{"compound": "Rb2TlGa3F12", "space_group": "R-3m", "method": "r²SCAN", "energy spacing of the two uppermost valence bands [eV]": 1.78}
{"compound": "orthorhombic CoNiP2", "space_group": "Pmc21", "method": "r²SCAN", "bare plasma frequency ωpl [eV]": 3.51, "r.m.s. Fermi speed [×10⁵ m/s]": 3.41, "product of electrical resistivity ρ and carrier mean free path λ [×10⁻¹⁶ Ω m²]": 15.0, "minimum unscreened plasma frequency [eV]": 3.31, "largest principal value of ωp [eV]": 3.62, "resistivity–mean free path product along the best axis [×10⁻¹⁶ Ω m²]": 13.9}
{"compound": "tetragonal Ag6P5Sr2", "space_group": "I4/mmm", "method": "r²SCAN", "unscreened free-carrier plasma energy ħω_p [eV]": 2.96, "minimum principal-axis bare plasma energy ħω_p,min [eV]": 2.66, "energy of the lowest-lying plasmon [eV]": 13.65, "αs (opaque sample) [%]": 62, "fraction of daylight transmitted by a 10-nm-thick film [%]": 45, "hyperbolic bandwidth [eV]": 0.00}
{"compound": "monoclinic Ba4N4Pa", "space_group": "C2/m", "method": "r²SCAN+rVV10", "density of states at the Fermi energy including spin-orbit interaction [per eV per atom]": 0.16}
{"compound": "orthorhombic FeLa2O5", "space_group": "Pnma", "method": "r²SCAN+U", "5d-projected local density of states at the Fermi level per eV per lanthanum atom": 0.007, "4f-projected local density of states at the Fermi level per eV per lanthanum atom": 0.006, "3d-projected local density of states at the Fermi level per eV per iron atom": 0.11, "2p-projected local density of states at the Fermi level per eV per oxygen atom": 0.11}
{"compound": "tetragonal FeTi6Zn", "space_group": "I4/mmm", "method": "r²SCAN", "Curie temp. [K]": 394, "mean-field transition temperature TMF [K]": 481, "Weiss temperature [K]": 481, "bandwidth of spin-wave excitations [meV]": 200}
{"compound": "tetragonal Ba2CuGa4Pt3", "space_group": "P-4m2", "method": "r²SCAN", "400–700 nm absorption cross section per volume of a sphere in water in the small-particle limit [μm²/μm³]": 25, "700–1350 nm absorption cross section per volume of a sphere in water in the small-particle limit [μm²/μm³]": 5.4}
{"compound": "monoclinic K2LiO6Pt2", "space_group": "C2/m", "method": "r²SCAN", "local magnetic moment on Pt [μB]": 0.16}
{"compound": "monoclinic C12H8N4S", "space_group": "C2/c", "method": "r²SCAN+rVV10 shifted to the HSE06 gap", "RI (λ = 589 nm, ⊥ ab plane)": 1.61, "nb(589 nm)": 2.07, "refractive index for 589 nm light polarised parallel to the a-axis": 2.42}
{"compound": "Ca2FeSn2", "space_group": "C2/m", "method": "r²SCAN", "electron occupation of the 3d subshell per iron atom": 6.7, "occupied Fe 3d band centre relative to EF [eV]": -2.75, "electron occupation of the 5s subshell per tin atom": 1.6, "occupied Sn 5s band centre relative to EF [eV]": -7.35, "electron occupation of the 5p subshell per tin atom": 3.7, "occupied Sn 5p band centre relative to EF [eV]": -2.05}
{"compound": "YMg3Ag2", "space_group": "P6/mmm", "method": "r²SCAN", "400–700 nm absorption cross section per volume of a sphere in water in the small-particle limit [μm²/μm³]": 24, "700–1350 nm absorption cross section per volume of a sphere in water in the small-particle limit [μm²/μm³]": 5.3}
{"compound": "tetragonal ordered CuIn0.5Ga1.5", "space_group": "P-4m2", "method": "r²SCAN", "interband imaginary permittivity ε″ at 3 eV": 8.5, "interband imaginary permittivity ε″ at 5 eV": 4.6}